Calculated properties

- hcp Er(0001) on trigonal Ta<sub>2</sub>C(0001): r2SCAN+rVV10 work of separation 3.56 J/m², shortest interatomic distance across the interface 2.97 Å, contact potential difference -1.68 eV